Simulation summary

CaEu2AsBr3 in P4/mmm, tetragonal; r2SCAN+rVV10; transport spin polarization Pt 100 %
Sr3Bi5 in Fdd2; r2SCAN+rVV10; average QTAIM atomic volume of Sr 22.1 Å³; average QTAIM atomic volume of Bi 43.6 Å³